First-principles data

gas-phase dissociative ionization e⁻ + TaCl4(OiPr) → TaCl3(OiPr) + Cl⁺ + 2 e⁻ by ωB97M-V//ωB97X-D3(BJ) (remark: not checked against measurements) => thermochemical threshold Eth(0 K) 16.83 eV
dissociative (e,2e) reaction of gas-phase TaOCl3 leading to neutral TaCl3 and the O⁺ ion by B2GP-PLYP-D3(BJ)//ωB97X-D3(BJ) (remark: not checked against measurements; a ground state's spin is unsure) => thermochemical threshold Eth(0 K) 21.97 eV
TeI⁺ + H + 2e⁻ channel in electron ionization of gaseous TeHI by PBE0-D3(BJ)//ωB97X-D3(BJ) (remark: not checked against measurements) => thermochemical threshold Eth(0 K) 10.81 eV
the gas-phase ion-pair formation e⁻ + SnH(OMe)2 → Sn(OMe)2⁺ (rearranged) + H⁻ + e⁻ by CCSD(T)//ωB97X-D3(BJ) (remark: not checked against measurements) => thermochemical threshold Eth(0 K) 8.58 eV
gas-phase ion-pair formation e⁻ + SiMe3(OH) → SiMe2(OH)⁺ + CH3⁻ + e⁻ by CCSD(T)//ωB97X-D3(BJ) (remark: not checked against measurements) => thermochemical threshold Eth(0 K) 10.12 eV
the gas-phase ion-pair formation e⁻ + SiF3Cl → SiF3⁺ + Cl⁻ + e⁻ by r²SCAN-D4//ωB97X-D3(BJ) (remark: not checked against measurements) => thermochemical threshold Eth(0 K) 10.60 eV
dissociative (e,2e) reaction of gas-phase AsH2I leading to neutral AsHI and the H⁺ ion by B2GP-PLYP-D3(BJ)//ωB97X-D3(BJ) (remark: not checked against measurements) => thermochemical threshold Eth(0 K) 16.41 eV
gas-phase ion-pair formation e⁻ + SiH(OEt) → SiH⁻ + OEt⁺ (rearranged) + e⁻ by r²SCAN-D4//ωB97X-D3(BJ) (remark: not checked against measurements) => thermochemical threshold Eth(0 K) 9.37 eV
gas-phase dissociative ionization e⁻ + Si(NEtMe)(OMe)2 → Si(OMe)2 + NEtMe⁺ (rearranged) + 2 e⁻ by ωB97M-V//ωB97X-D3(BJ) (remark: not checked against measurements) => thermochemical threshold Eth(0 K) 6.93 eV
the gas-phase ion-pair formation e⁻ + Ga(CH2SiMe3)Cl2 → Ga(CH2SiMe3)Cl⁺ + Cl⁻ + e⁻ by ωB97M-V//ωB97X-D3(BJ) (remark: not checked against measurements) => thermochemical threshold Eth(0 K) 7.35 eV
the gas-phase dissociative ionization e⁻ + SnCl4(py) → SnCl4 + pyridine⁺ + 2 e⁻, py: pyridine by r²SCAN-D4//ωB97X-D3(BJ) (remark: not checked against measurements) => thermochemical threshold Eth(0 K) 9.52 eV
the gas-phase dissociative electron attachment e⁻ + TaCl5(AsH3) → TaCl4(AsH3)⁻ + Cl by B2GP-PLYP-D3(BJ)//ωB97X-D3(BJ) (remark: not checked against measurements) => thermochemical threshold Eth(0 K) 1.95 eV
the gas-phase dissociative electron attachment e⁻ + Zr(OMe)4(OH2) → Zr(OMe)3(OH2)⁻ + OCH3 by B2GP-PLYP-D3(BJ)//ωB97X-D3(BJ) (remark: not checked against measurements) => thermochemical threshold Eth(0 K) 4.66 eV
gas-phase ion-pair formation e⁻ + Se(OH)(OMe) → Se(OH)⁻ + OCH3⁺ (rearranged) + e⁻ by CCSD(T)//ωB97X-D3(BJ) (remark: not checked against measurements) => thermochemical threshold Eth(0 K) 7.87 eV
dissociative (e,2e) reaction of gas-phase RuO2 leading to neutral RuO and the O⁺ ion by B2GP-PLYP-D3(BJ)//ωB97X-D3(BJ) (remark: not checked against measurements) => thermochemical threshold Eth(0 K) 19.22 eV
gas-phase dissociative electron attachment e⁻ + GeMe(NH2)3 → Ge(NH2)3⁻ + CH3 by ωB97M-V//ωB97X-D3(BJ) (remark: not checked against measurements) => thermochemical threshold Eth(0 K) 1.79 eV